DFT results

crystal & space group & system & method & remark & heat of formation [eV per atom] & measured \\
\hline
orthorhombic AsGaIn$_4$P$_4$ & Imm2 & - & r2SCAN & doubtful: it includes the strain energy of another functional's geometry & -0.4 & - \\
tetragonal CoIrLaP$_2$ & I$\bar{4}$m2 & - & r2SCAN & - & -1.0 & - \\
orthorhombic C$_4$NTiZr$_4$ & Imm2 & - & PET-OMat-S (machine-learned potential) & - & -1.1 & - \\
monoclinic AlGaSSe$_2$ & Cc & - & r2SCAN & - & -0.9 & - \\
Ca6O5F & C2/m & - & PBEsol & - & -2.9 & - \\
tetragonal Co$_4$Ge$_6$Zr & I$\bar{4}$2m & - & r2SCAN+rVV10 & - & -0.2 & - \\
trigonal C$_4$SiTi$_2$W & P3m1 & - & PBEsol & - & 0.1 & - \\
monoclinic S$_5$SeSn$_2$V & Cm & atomically thin sheet, 1 layer thick & vdW-DF & doubtful: it includes the strain energy of another functional's geometry & -0.5 & - \\
monoclinic Ag$_2$STe$_3$Y$_2$ & Cm & - & PBEsol & - & -1.0 & - \\
monoclinic Al$_4$AsIn$_4$P$_6$Sb & Cm & - & PET-MAD-S 1.6 (machine-learned potential) & - & -0.4 & - \\
orthorhombic IrSiY & Pnma & - & LDA & doubtful: it includes the strain energy of another functional's geometry & -1.1 & - \\
Bi2STeCl2 & P3m1 & - & r2SCAN+rVV10 & doubtful: it includes the strain energy of another functional's geometry & -0.7 & - \\
triclinic CLa$_6$N$_2$ & P$\bar{1}$ & - & MACE-MPA-0 (machine-learned potential) & doubtful & -0.7 & - \\
monoclinic Ag$_7$In$_3$ & C2/m & - & r2SCAN & - & 0.0 & - \\
monoclinic Br$_2$Cs$_2$I$_4$Ta & C2/m & - & vdW-DF2 & doubtful: it includes the strain energy of another functional's geometry & -1.4 & - \\
tetragonal AgF$_2$ & I4/mcm & - & HSE06 & doubtful: it includes the strain energy of another functional's geometry & -1.1 & AgF2 (Pbca): formation enthalpy -87.3 kcal/mol (298 K) \\